DFT results

Crystal  Symmetry  Case  Theory  Remark  Result
Si-I  -  complex formed by substitutional tin and the carbon interstitial, net charge +1, electron spin 1/2, roughly Cs local symmetry  r2SCAN on HSE06 geometries  sensitive to the k-mesh  spin population summed over all C atoms 0.52 electrons; spin population summed over all Si atoms 0.48 electrons; spin population summed over all Sn atoms 0.00 electrons
4H-SiC  -  complex formed by a substitutional phosphorus impurity at the silicon site and interstitial carbon, 4H host, h site of the Si sublattice, 0 charge state, spin-1/2, near-Cs symmetry  PBEsol on HSE06 geometries  -  spin population summed over all C atoms 0.78 electrons; spin population summed over all P atoms 0.04 electrons; spin population summed over all Si atoms 0.19 electrons
cubic diamond (C)  -  complex formed by substitutional oxygen and a carbon vacancy, net charge -1, electron spin 3/2, roughly Cs local symmetry  DFT-HSE06  the ground state is unsure  spin population summed over all C atoms 2.87 electrons; spin population summed over all O atoms 0.13 electrons
beta-Si3N4  P63/m, no. 176  carbon interstitial, charge state +1, total spin 1/2, approximate point group C1  PBEsol on HSE06 geometries  -  spin population summed over all C atoms 0.60 electrons; spin population summed over all N atoms 0.26 electrons; spin population summed over all Si atoms 0.14 electrons
alpha-quartz SiO2  -  complex formed by a substitutional carbon impurity at the silicon site and a substitutional tin impurity at the silicon site, charge state +1, total spin 1/2, approximate point group C1  DD-PBE0 on HSE06 geometries  -  spin population summed over all C atoms 0.00 electrons; spin population summed over all O atoms 1.00 electrons; spin population summed over all Si atoms 0.00 electrons; spin population summed over all Sn atoms 0.00 electrons
wurtzite ZnO  P63mc, no. 186  substitutional carbon impurity at the oxygen site, charge state -1, total spin 1/2, approximate point group C1  DFT-HSE06  -  spin population summed over all C atoms 0.63 electrons; spin population summed over all O atoms 0.15 electrons; spin population summed over all Zn atoms 0.22 electrons
monoclinic HfO2  -  complex formed by a substitutional carbon impurity at the oxygen site and the hydrogen interstitial, q = 0, S = 1/2, 3-fold coordinated O site with a mean Hf–O distance of 2.08 Å, approximate C1 symmetry  DFT-HSE06  this charge is never the stable one  spin population summed over all C atoms 0.69 electrons; spin population summed over all H atoms 0.06 electrons; spin population summed over all Hf atoms 0.08 electrons; spin population summed over all O atoms 0.17 electrons
sinoite (Si2N2O)  -  substitutional carbon impurity at the nitrogen site, charge state 0, total spin 1/2, approximate point group C1  DD-PBE0 on HSE06 geometries  -  spin population summed over all C atoms 0.81 electrons; spin population summed over all N atoms 0.08 electrons; spin population summed over all O atoms 0.06 electrons; spin population summed over all Si atoms 0.06 electrons